DFT results

Compound & Space group & Case & Functional & Remark & Result \\
\hline
gas-phase dissociative ionization e⁻ + Mo(MeCp)(CO)2 → Mo(CO)2 + MeCp⁺ + 2 e⁻ & - & - & r2SCAN-D4//ωB97X-D3(BJ) & not checked against measurements; a ground state's spin is unsure & thermochemical threshold energy at 0 K 12.00 eV \\
alpha-alumina & - & pair made of a Mg atom occupying an Al lattice site and the Al vacancy, charge -1, spin 1/2, about C1 symmetry, nucleus: Mg with 5 O at 1.90 to 2.07 Å, part of the defect, 3.74 Å from the atom with the most spin & HSE & the ground state is unsure; the isotropic part lacks core polarization & isotropic ²⁵Mg hyperfine coupling a 0.07 MHz; axial ²⁵Mg hyperfine coupling b (A∥ = a + 2b) -0.08 MHz \\
reaction IrBr(CO)$_{3}$(g) + e⁻ → Ir(CO)$_{3}$⁺(g) + Br(g) + 2e⁻ & - & - & PBE0-D3(BJ)//ωB97X-D3(BJ) & not checked against measurements & thermochemical threshold energy at 0 K 11.24 eV \\
a-SiO$_{2}$ with OH:Si = 1:6 (Si$_{36}$O$_{75}$H$_{6}$ cell) & - & reaction Si-O + NH3 → Si-NH2 + H-O of one molecule with one Si-O bond, lowest obtained in a survey of bonds of the same type & r2SCAN on r2SCAN+rVV10 geometries & the same calculation in r2SCAN+rVV10 missed its lab check on reaction energies; the glass is a bond-switching model & reaction energy (from the free gas and the empty glass, negative if favourable) -0.17 eV \\
3-atom Au cluster on the bare TiC(100) surface & - & lowest-energy geometry found, no chemical reaction with the support & RPBE & the same calculation in r2SCAN+rVV10 missed its lab check & binding energy per atom against isolated adatoms (positive if bound) 0.62 eV; energy to detach one atom as an isolated adatom 0.96 eV; energy per atom relative to the bulk metal 0.31 eV; binding energy per atom against free atoms (positive if bound) 2.15 eV \\
the gas-phase protolysis Pt(acac)2 + HI → Pt(acac)I + Hacac & - & Hacac: acetylacetone (enol), acac: acetylacetonate & r2SCAN-D4//ωB97X-D3(BJ) & the same calculation in ωB97M-V missed its lab check on transition metals' reaction enthalpies & reaction enthalpy at 298 K 95.0 kJ/mol \\
gas-phase dissociation GeMeI⁺ → GeMe + I⁺ & - & - & ωB97M-V//ωB97X-D3(BJ) & not checked against measurements & dissociation energy at 0 K 4.66 eV \\
reaction Ti(N(CH3)2)2Cl* + AlH(CH3)2Cl* → Ti(N(CH3)2)2(CH3)Cl* + AlH(CH3)Cl* on Al-terminated Al3Ti(110) & - & - & harmonic transition-state theory on rev-vdW-DF2 & this method missed its lab check on barriers & log10 of the forward rate constant in s⁻¹ (200 °C, per site at unit coverages) 2.1; log10 of the forward rate constant in s⁻¹ (300 °C, per site at unit coverages) 3.7; log10 of the forward rate constant in s⁻¹ (400 °C, per site at unit coverages) 4.8; log10 of the backward rate constant in s⁻¹ (300 °C, per site at unit coverages) 5.8 \\
gaseous TeBr & - & name: tellurium monobromide & ωB97M-V//ωB97X-D3(BJ) & - & Te 5p share of the orbital emptied by vertical ionization 86 %; Br 4p share of the orbital emptied by vertical ionization 14 %; root-mean-square radius of the orbital emptied by vertical ionization 1.8 Å \\
bixbyite indium oxide & Ia-3, No. 206 & interstitial F atom, lowest formation energy configuration for each q & HSE & the supercell may bias an open shell's anisotropy; not checked against measurements & lowest principal value of the elastic dipole (positive if it expands the crystal) (charge 0) 4.8 eV; middle principal value of the elastic dipole (positive if it expands the crystal) (charge 0) 9.3 eV; highest principal value of the elastic dipole (positive if it expands the crystal) (charge 0) 12.6 eV \\
gas-phase dissociative ionization e⁻ + AlH2Ph → AlH2⁺ + Ph + 2 e⁻ & - & - & B2GP-PLYP-D3(BJ)//ωB97X-D3(BJ) & not checked against measurements & thermochemical threshold energy at 0 K 11.07 eV \\
Hf$_{0.5}$Zr$_{0.5}$O$_{2}$:Ba (Pca2₁, 6.25% cation-site substitution, 3.12% of O sites vacant for charge balance) & - & (111) film, -2% biaxial strain, one Hf$_{15}$Zr$_{15}$Ba$_{2}$O$_{62}$ SQS & r2SCAN+rVV10 & - & mean Bader charge of Ba 1.53 e; mean Bader charge of Hf 2.71 e; mean Bader charge of Zr 2.67 e; mean Bader charge of O -1.35 e \\
bulk ZrF4 & C2/c & etch reaction ZrF4(s) + 4 HBr(g) → ZrBr4(g) + 4 HF(g) & RPBE//r2SCAN+rVV10 & only r2SCAN+rVV10 has a lab check's verdict & overall reaction energy per atom removed 1.31 eV \\
a-InGaZnO$_{4}$ obtained at a quenching rate of 270 K ps⁻¹ & - & In atom (bonded to 5 O; 3.70 Å from the defect) at an O vacancy (charge 0; the missing O was bonded to 2 In and 2 Zn; nearest metals Zn at 1.5 Å, Zn at 1.9 Å, In at 1.9 Å, In at 2.4 Å and Ga at 3.5 Å) & r²SCAN & not checked against measurements; a learned potential made the glass; with the core hole its sign may differ & initial-state In 1s binding-energy shift (relative to its element's mean in the defect-free film) 0.01 eV; initial-state In 1s binding-energy shift (relative to the same atom without the defect) -0.01 eV \\
the reaction cyclo[CH2CH2CH2CHCH]* → cyclo[CH2CH2CHCHCH]* + H* on Al-terminated γ-TiAl(110) & - & - & RPBE//rev-vdW-DF2 & the reactant is unbound in this method, so this means little & activation barrier from the adsorbed reactant 1.42 eV \\
gas-phase reaction MoEt5 → MoHEt4 + C2H4 & - & - & PBE0-D3(BJ) & not checked against measurements & activation enthalpy at 298 K (one step) 107.9 kJ/mol; activation entropy at 298 K and 1 bar (one step) -4 J/(mol K) \\
wurtzite gallium nitride & - & interstitial Ti atom, charge +2, spin 1, about C3v symmetry, nucleus: Ga with 4 N at 1.90 to 2.03 Å and 1 Ti at 2.65 Å, 2.65 Å from the atom with the most spin, mean of 3 alike & HSE & - & net spin on the atom (in its Voronoi cell) 0.011 electrons; net s spin on the atom (in its PAW sphere) -0.002 electrons; net p spin on the atom (in its PAW sphere) -0.004 electrons; net d spin on the atom (in its PAW sphere) 0.009 electrons \\
charge-compensated Er-doped tetragonal ZrO$_{2}$ (P42/nmc) with Er on 6.25% of cation sites and vacancies on 1.56% of O sites & - & cell and ions relaxed to zero stress, single Zr$_{30}$Er$_{2}$O$_{63}$ SQS cell & GGA-PBEsol & not checked against measurements & mean optical permittivity 5.51 \\
N on O's site in amorphous In-Ga-Zn oxide (In:Ga:Zn = 2:1:1) & - & at an O site originally bonded to Zn at 1.99 Å, Zn at 2.02 Å, In at 2.15 Å, In at 2.17 Å, Fermi level at the conduction band minimum, against ½N2 and ½O2 & HSE & a learned potential made the glass; not checked against measurements, and a related check on crystals missed; a single hole may be bound too weakly; one site in one model & formation energy (charge 0) 4.93 eV \\
an O vacancy with added Cl near the interface of amorphous Al2O3 on amorphous InGaZnO4 & - & 6.4 Å into the amorphous InGaZnO4 from interface 1 & HSE & one site in one model; the defect moves or rebonds away from this site; a lower structure may be missing; includes a wider rearrangement of the stack; not checked against measurements & binding energy (positive if bound) relative to a free Cl atom (charge +2 before and after) 0.52 eV; binding energy (positive if bound) relative to a free Cl atom (Fermi level at the VBM of amorphous InGaZnO4) 1.60 eV; binding energy (positive if bound) relative to a free Cl atom (Fermi level at mid-gap of amorphous InGaZnO4) 0.87 eV; binding energy (positive if bound) relative to a free Cl atom (Fermi level at the CBM of amorphous InGaZnO4) 2.19 eV \\
Ru & P63/mmc & open step along [1-100] on the (0001) surface, unreconstructed, one layer high & GGA-PBEsol & the same calculation in r2SCAN+rVV10 missed its lab check & step formation energy per length (extrapolated to an isolated step from terraces 4.0 to 9.4 Å wide) 259.6 meV/Å \\
2H-molybdenum disulfide & P6$_{3}$/mmc, No. 194 & pair made of an O atom occupying a S lattice site and the Mo vacancy, 2H polytype, at the measured lattice, charge -2, atom: O with 2 Mo at 1.91 to 2.00 Å, part of the defect & r²SCAN & - & Bader charge of O (ground state) -0.96 e \\
amorphous In-Zn-O with In:Zn = 1:3 & - & O atom (of a hydroxyl; neighbours Zn at 1.94 Å (which has 4 O), Zn at 1.97 Å (4 O), Zn at 2.09 Å (4 O); H at 1.015 Å; 1.02 Å from the defect) at interstitial H (charge +1; as a hydroxyl; nearest metals Zn at 2.4 Å, Zn at 2.5 Å, Zn at 2.5 Å, Zn at 2.5 Å and In at 2.6 Å) & r²SCAN & such values missed their lab check; a learned potential made the glass & quadrupole coupling C_Q of ¹⁷O -3.80 MHz; field-gradient asymmetry η 0.52 \\
unsupported 6-cation-layer HfO$_{2}$ (100) slab cleaved from the antipolar Pbca phase & - & HCl adsorbed on both surfaces at 1 per 26 Å² each, indexed to lattice parameters 10.0, 5.2 and 5.0 Å & one-shot HSE06 on r2SCAN+rVV10 orbitals and geometries & not checked against measurements; sensitive to the arrangement of H; the k-mesh can miss a band edge & ionisation energy (mean of both faces) 8.89 eV; electron affinity (mean of both faces) 3.15 eV; computed band gap (counting any surface states) 5.74 eV \\
gas-phase reaction ZrCl3 → ZrCl2 + Cl & - & - & PBE0-D3(BJ) & not checked against measurements; a ground state's spin is unsure & reaction enthalpy at 298 K 507.2 kJ/mol; reaction entropy at 298 K and 1 bar 133 J/(mol K) \\
dehydrated surface of amorphous SiO$_{2}$ bearing strained, exposed Si centers and 1.4 free OH groups per square nanometer & - & reaction Ge2H6 → Ge2H5* + H* (with the H going to the surface's O, opening one of the surface's Si-O bonds), 1.45 nm² surface unit cell, gas-phase pressure of 10 Pa & transition-state theory on optB88-vdW//r2SCAN+rVV10 & r2SCAN+rVV10 missed its lab check on sticking probabilities; one patch of a glass that a learned potential made; the slab has a lower form & log10 of the net rate per site in s⁻¹, ignoring competing reactions (150 °C) -7.9; log10 of the net rate per site in s⁻¹, ignoring competing reactions (250 °C) -6.2; log10 of the net rate per site in s⁻¹, ignoring competing reactions (350 °C) -5.1; log10 of the net rate per site in s⁻¹, ignoring competing reactions (450 °C) -4.4 \\
third intermediate in the aqueous cleavage of the Si-N bond of Si(CH3)(NH2)2-NHSiH3 (a cluster model of SiCN) by water (helped by H3PO4) & - & 3 further explicit waters, etchant at 1 mol/L, associative path; at this point: adduct & B3LYP-D4/C-PCM & - & Si-N distance (bond to the leaving group) 2.023 Å; Si-O distance (new bond) 1.635 Å; angle between the new bond and the bond to the leaving group 90 degrees \\
substitutional nitrogen impurity (N_O) in an amorphous oxide of In and Ga in the atomic ratio 1:1 & - & at the oxygen site whose three bonds to indium measured 2.05, 2.06 and 2.09 Å before defect formation & DD-PBE0 & a learned potential made the glass; not checked against measurements, and a related check on crystals missed; a single hole may be bound too weakly; one site in one model & transition level below conduction band (+1/0) 0.77 eV; transition level below conduction band (0/-1) 0.79 eV; transition level above valence band (+1/0) 2.68 eV; transition level above valence band (0/-1) 2.66 eV \\
interstitial H near the interface of Al2O3 on As-terminated In0.5Ga0.5As(001) & - & Al$_{2}$O$_{3}$/In$_{0.5}$Ga$_{0.5}$As(001) interface 2, lower As-terminated In$_{0.5}$Ga$_{0.5}$As face, 1.6 Å away on the In$_{0.5}$Ga$_{0.5}$As side, coordinated by 1 As (q = +1) or 1 As (q = -1) & HSE & one site in one model; one charge is only metastable; its depth differs with its charge; this method missed its lab check & transition level above valence band of In0.5Ga0.5As (+1/-1) 0.56 eV; transition level below conduction band of In0.5Ga0.5As (+1/-1) -0.04 eV; transition level above valence band of amorphous Al2O3 (+1/-1) 4.14 eV; transition level below conduction band of amorphous Al2O3 (+1/-1) 1.29 eV \\
gaseous Bi(SH)2⁺ & - & singlet, cation of: bis(sulfanyl)bismuth & ωB97X-D3(BJ) & - & Hirshfeld charge on the Bi atom 0.77 e; Hirshfeld charge on each sulfanyl ligand 0.11 e \\
substitutional Sn at the Ni site 4.0 Å below the Ni/Si-terminated NiSi(111) surface & - & b < a < c setting & BEEF-vdW on rescaled rev-vdW-DF2 geometries & the same calculation in rev-vdW-DF2 missed its lab check on pure metals; metastable, as a structure with a displaced host atom lies over 1 eV lower & substitution energy (Sn taken from solid α-Sn, Ni returned to ferromagnetic solid Ni) 3.79 eV \\
4H-silicon carbide & - & Zr$_{\mathrm{i}}$ migration, path: the lowest for long-range travel within one plane, charge +4 & HSE & not checked against measurements & migration barrier 1.95 eV; migration volume (positive if pressure raises the barrier) -0.7 Å³; slope of the migration barrier with tensile biaxial strain in the (001) plane 74 meV/%; slope of the migration barrier with tensile strain under uniaxial stress along [100] (minimum over orientations) -21 meV/%; slope of the migration barrier with tensile strain under uniaxial stress along [100] (maximum over orientations) 62 meV/% \\